HSE06 predicts that a missing nitrogen atom near the interface of Al0.5Ga0.5N coherently grown on GaN(0001) (1.0 Å inside Al0.5Ga0.5N, measured from interface 1 with the Ga-polar (0001) face of GaN, bonded to 1 Al and 3 Ga) (remark: one site in one model; a metastable level; this method missed its lab check) has a transition level above valence band of GaN (+3/+2) of 0.50 eV, a transition level below conduction band of GaN (+3/+2) of 2.71 eV, a transition level above valence band of Al0.5Ga0.5N (+3/+2) of 0.84 eV, a transition level below conduction band of Al0.5Ga0.5N (+3/+2) of 3.31 eV, a transition level above valence band of GaN (+2/+1) of 0.43 eV and a transition level below conduction band of GaN (+2/+1) of 2.78 eV.